Simulation summary

r2SCAN run on F_i at the t-MoSi2(110)/Ru(0001) commensurate interface, one solute per 1.24 nm² of interface, lattice-matched at 7:19 surface cells with a 4.2° twist, mismatch strain of 1.6% and 1.3% taken up by Ru (remark: this method missed its lab check; an idealized interface, with no sites tried inside the Ru; the conductor would break within itself first) finished: change in Griffith work of interfacial separation per solute atom (Rice-Wang, negative if embrittling), solute on the ruthenium fracture surface = -3.33 eV, change in work of separation per area for cleavage that leaves the solute on ruthenium = -0.43 J/m^2